Computed values

## FeGe2La2Ru in P-4m2, 1 + 1 superlattice
PBEsol results
calculated energy band gap: 0.00 eV